Computed values

Crystal & Space group & System & Method & Remark & Energy of formation [eV] \\
\hline
KPt2S3 & R-3m & Pt_i^0, 24-atom cell, from the pure elements & PBEsol & - & 0.95 \\
CoLuMnSi2 & I-4m2 & Lu_Co^0, 25-atom cell, from the pure elements & PBE & doubtful & 2.84 \\
MoReS2Te2 & Imm2 & neutral S-on-Mo antisite, 24-atom cell, from the pure elements & PET-OMAD-S (machine-learned potential) & - & 3.16 \\
copper chromium disulfide & R3m & Cr_Cu^0, 28-atom cell, from the pure elements & PBEsol & - & 0.74 \\
Al2BGa2P5 & Cm & P_Ga^0 (site 2 of 2), 30-atom cell, from the pure elements & PBE+D3(BJ) & doubtful: it includes the strain energy of another functional's geometry & 2.48 \\
Pb5S4Se2Sn & P1 & V_Pb^0 (site 2 of 5), 36-atom cell, from the pure elements & LDA & doubtful: it includes the strain energy of another functional's geometry & 1.93 \\
AgAl3Cu & P3m1 & V_Al^0 (12-fold site), 30-atom cell, from the pure elements & SevenNet-0 (machine-learned potential) & - & 0.06 \\
WMoSTe3 & P3m1 & neutral S-on-W antisite, 24-atom cell, from the pure elements & r2SCAN & doubtful: it includes the strain energy of another functional's geometry & 4.57 \\
CN2Zr3 & P-1 & V_N^0 (site 3 of 3), 24-atom cell, from the pure elements & r2SCAN & doubtful: it includes the strain energy of another functional's geometry & 3.74 \\
SiSn7 & P3m1 & V_Si^0, 32-atom cell, Si-rich & PET-OMAD-S (machine-learned potential) & - & 0.59 \\
GaInSSe & P-3m1 & In_Ga^0, 32-atom cell, from the pure elements & PBE+D3(BJ) & - & 0.07 \\
dhcp palladium & - & V_Pd^0 (site 2 of 2), 36-atom cell, from the pure elements & r2SCAN & - & 1.22 \\